Simulation summary

Q: What does HSE06 at r²SCAN's lattice give for the chlorine-oxygen pair ($\mathrm{Cl_{C}}$–$\mathrm{O_{i}}$) in 4H-SiC (4H polytype, charge -1, Cs symmetry, local vibrational mode: the only one found about its light atoms) (remark: further local modes may be missing)?
A: The harmonic vibrational frequency is 1050 cm^-1.

Task: estimate the r²SCAN ΔSCF on r²SCAN+rVV10 geometries result for a C atom (in C2H6N; bonded to 3 H and N; one of 2 alike) of the adsorbed product of the step SiMe3* → SiMe2* + Me* (earlier: SiMe3(NMe2) dissociates at its bond to NMe2) on uncovered (111) face of aluminum (coverage 0.91 per nm²) (remark: not checked against measurements; the product may have lower forms).
Answer: C 1s binding energy plus the adsorbate-free surface's work function, minus the 1s binding energy of C bonded to 3 H and one N in gas-phase Me3SiNMe2 -1.31 eV, initial-state shift ΔE$_{init}$(C 1s) relative to C bonded to 3 H and N in a free SiMe3(NMe2) molecule, corrected by adding the work function of the slab without adsorbate 0.88 eV and C 1s XPS shift, final-state part (ref. C bonded to 3 H and 1 N in SiMe3(NMe2) gas, Φ of adsorbate-free surface added) -2.19 eV

Task: estimate the r²SCAN+rVV10 result for the reaction Si-H + NH3 → Si-NH2 + H2 of one molecule with one Si-H bond in hydrogenated amorphous silicon nitride (a-SiN:H, 20 at.% H, Si$_{44}$N$_{62}$H$_{26}$ supercell) (mean over 3 typical bonds) (remark: barely checked against measurements; the glass is a bond-switching model; probably about 0.2 eV too low, to judge by coupled cluster on molecules; at some sites it includes a lasting rearrangement of the glass).
Answer: transition-state energy relative to the gas-phase molecule and pristine glass 1.84 eV

Q: What does HSE06 ΔSCF on r²SCAN+rVV10 geometries give for an F atom (bonded to Ge) of intact adsorbed GeF4 on α-cristobalite SiO$_2$(101) slab with single (Q3) silanols at a coverage of 4.9 nm⁻² (coverage 0.61 per nm²) (remark: its lab check passed, but had no case like this; at best metastable, as a reacted form is lower)?
A: The F 1s core-electron binding energy (CEBE) from the adsorbate-free substrate's vacuum level on a scale anchored to one measured line is 691.59 eV.

Q: What does DLPNO-CCSD(T)/CBS//B3LYP-D4 plus ωB97M-V/SMD solvation give for the HF + SiH$_2$(OH)(GeH$_3$) reaction yielding SiH$_2$F(OH) + GeH$_4$ in water (undissociated molecules at 1 mol/L in pure water, no explicit solvent) (remark: checked against only a few measurements; the continuum hydrates HF too weakly)?
A: The Gibbs free energy of reaction at 25 °C is -132.5 kJ mol⁻¹.

Q: What does r²SCAN+rVV10//rev-vdW-DF2 give for the reaction N2H4* → NH2NH* + H* on Rh(111) precovered with 4.0 Cl per nm² (1.01 nm² cell) (remark: the same calculation in rev-vdW-DF2 missed its lab check on clean surfaces' barriers; any barrier to entering the layer is left out; the slab's lower magnetic state isn't used)?
A: The transition-state level on the energy profile, with the gas-phase reactant as zero is -0.79 eV.

Task: estimate the LAK on r²SCAN geometries result for an O atom (bonded to 3 In; 3.29 Å from the defect) at an O vacancy (charge 0; the missing O was bonded to 1 In, 1 Ga and 2 Zn; nearest metals Ga at 1.6 Å, In at 1.7 Å, Zn at 2.4 Å, Zn at 2.5 Å and Zn at 3.5 Å) in amorphous In-Ga-Zn oxide (In:Ga:Zn = 4:1:1) (remark: such values missed their lab check; a learned potential made the glass).
Answer: ¹⁷O quadrupolar coupling constant C_Q 5.19 MHz

Q: What does optB88-vdW//r²SCAN+rVV10 give for bis(cyclopentadienyl)ruthenium adsorbed on a full inhibitor layer of acetylacetone (enol) (bound by Hacac → C5H7O2* + ½ H2; 2.5 per nm²), less one molecule per cell, on clean (0001) facet of Ru (1.57 nm² cell) (remark: not checked against measurements)?
A: The molecular E$_{ads}$, negative for exothermic adsorption is -0.87 eV.